LaAu2Zn2 in I4/mmm, +1.5% uniaxial strain along [001] by HSE06 -> calculated band gap 0.00 eV
CdIn4O8Zn in R3m by r2SCAN -> volume 13.3 Å³/atom
Ag2B2SeTe3 in C2 by PBEsol -> transverse speed of sound in a polycrystal 1.889 km/s, elastic Debye temperature 225.1 K
AsGa2In3Sb4 in R3m by HISS+SOC -> calculated band gap 0.20 eV